* wurtzite AlN in P63mc, Be substituting for Al complexed with a N vacancy, charge +1, spin 1/2, about Cs symmetry, nucleus: Al with 4 N at 1.88 to 1.91 Å, 3.0 Å from the atom with the most spin, mean of 2 alike: DFT-HSE06 (remark: the isotropic part lacks core polarization) a_iso(²⁷Al) 10.1 MHz, ²⁷Al dipolar hyperfine coupling b (A_∥ = a_iso + 2b) 0.84 MHz